Calculated properties

compound; system; theory; remark; result
bare Cu(111); "RuO4 adsorbed on a full inhibitor layer of butyl(dimethylamino)dimethylsilane (bound by SiMe2(nBu)(NMe2) → SiC8H20N* + ½ H2; 1.3 per nm²), 1.48 nm² cell"; rev-vdW-DF2//r2SCAN+rVV10; not checked against measurements; molecular adsorption energy (negative if bound) -3.01 eV
amorphous InGaZnO4 with 6.9 OH/nm²; "reaction Hf(OtBu)4 → Hf(OtBu)3* + OtBu* (with one of the surface's OH pulled off it and onto the Hf in the product's settled form; Hf(OtBu)4 = tetrakis(tert-butoxo)hafnium), in-plane cell area 2.33 nm², pressure of the gas 10 Pa"; transition-state theory on optB88-vdW//r2SCAN+rVV10; "r2SCAN+rVV10 missed its lab check on sticking probabilities; a lower path may exist; includes a rearrangement of the surface; one patch of a glass that a learned potential made; the adsorbed molecule has a nearly broken bond; the product can fall back, so it assumes a further step that takes 1 s; the slab has a lower form; with estimated vibrations"; "log10 of the net rate per site in s⁻¹, ignoring competing reactions (150 °C) -11.5; log10 of the net rate per site in s⁻¹, ignoring competing reactions (250 °C) -9.6; log10 of the net rate per site in s⁻¹, ignoring competing reactions (350 °C) -8.2; log10 of the net rate per site in s⁻¹, ignoring competing reactions (450 °C) -7.4"
amorphous SiO2 with 4.1 OH per nm²; "reaction [C8H17O3P]H* + Ru(EtCp)2 → [C8H17O3P]Ru(EtCp)* + EtCpH (Ru(EtCp)2 = bis(ethylcyclopentadienyl)ruthenium) at a full inhibitor layer of octylphosphonic acid (bound by OctPO3H2 + OH* → PC8H18O3* + H2O; 4.1 per nm²), less one molecule per cell,, 1.45 nm² cell"; optB88-vdW//r2SCAN+rVV10; "not checked against measurements; one patch of a glass that a learned potential made; the reference layer relaxed to a lower form; the slab has a lower form"; reaction energy (from the separated reactants to the adsorbed products) 1.45 eV
bare W(110) surface; "reaction [C6H5N]H* + Zr(NMe2)4 → [C6H5N]Zr(NMe2)3* + HNMe2 (Zr(NMe2)4 = tetrakis(dimethylamido)zirconium) at a full inhibitor layer of aniline (bound by aniline → C6H6N* + ½ H2; 2.7 per nm²), 1.48 nm² supercell"; r2SCAN+rVV10; not checked against measurements; "transition-state energy (relative to the separated reactants) -0.13 eV; activation barrier (from the adsorbed state) 0.89 eV; reaction energy (from the separated reactants to the adsorbed products) -1.13 eV; reaction energy (from the separated reactants to the separated products) -0.68 eV"
amorphous HfO2 with 6.7 OH/nm²; "H2O adsorbed on a full inhibitor layer of isopropanol (bound by iPrOH + OH* → C3H7O* + H2O; 5.0 per nm²), 1.19 nm² supercell"; r2SCAN+rVV10; "this method missed its lab check on layers' densities and losses; one patch of a glass that a learned potential made"; molecular adsorption energy (negative if bound) -0.82 eV
bare Ru(0001); "reaction [C3H4F3S]* + HfCl4 → Cl* + [C3H4F3S]HfCl3 at a full inhibitor layer of CF3C2H4SH (bound by CF3C2H4SH → C3H4SF3* + ½ H2; 5.7 per nm²), less one molecule per cell,, 1.57 nm² cell, gas at 10 Pa"; transition-state theory on optB88-vdW//r2SCAN+rVV10; "not checked against measurements; from a constrained structure, not a true saddle; the products lie above the transition state; the reference layer relaxed to a lower form; the top may be a constrained point on the way into the layer; with estimated vibrations"; "Arrhenius activation energy of the reaction from the adsorbed state (250 °C) 0.63 eV; log10 of the rate constant of the reaction from the adsorbed state in s⁻¹ (250 °C) 6.3; log10 of the reaction probability per collision (250 °C) -6.6"
TiN (100), bare; "MoCl5 adsorbed on a full inhibitor layer of phenylphosphonic acid (bound by PhPO3H2 → PC6H6O3* + ½ H2; 4.5 per nm²), in-plane cell area 1.78 nm², pressure of the gas 10 Pa"; transition-state theory on r2SCAN+rVV10; "not checked against measurements; each molecule is taken to wait as the bound ion; the adsorbed precursor is ionized, so this holds only at about one per cell; with estimated vibrations"; log10 of the equilibrium fractional coverage by the intact molecule, ignoring reactions (400 °C) -0.1
disordered RuO2 adlayer on Ru(0001) with surface OH coverage of 3.8 per nm² (model of native RuOx on Ru); "H2 adsorbed on a full inhibitor layer of bis(dimethylamino)dimethylsilane (bound by SiMe2(NMe2)2 + H* → SiC4H12N* + C2H7N; 1.9 per nm²), in-plane cell area 1.57 nm², pressure of the gas 10 Pa"; transition-state theory on rev-vdW-DF2//r2SCAN+rVV10; "r2SCAN+rVV10 missed its lab check on layers' densities and losses; its electronic state is in doubt; one patch of a glass that a learned potential made; the reference surface relaxed to a lower form"; log10 of the equilibrium fractional coverage by the intact molecule, ignoring reactions (250 °C) -8.2